Calculated properties

trigonal yttrium oxyfluoride, Li in an interstitial position by DD-RSH-CAM -> nearest-neighbor Li-O distance (charge state +1) 2.17 Å